Computed values

TASK predicts that interstitial O near SiO2 on the (0001)/(000-1) faces of 4H-SiC, model 3 (1.0 Å into the amorphous SiO2 from interface 1, the Si face, (0001), of 4H-SiC against SiO2, bonded to 2 Si at charge 0, bonded to 2 Si at charge -2) (remark: one site in one model; one charge is only metastable; its rebonding leaves an atom further out short of a bond; the defect moves or rebonds away from this site; the same calculation in HSE06 missed its lab check) has a transition level above valence band of 4H-SiC (0/-1) of 3.83 eV.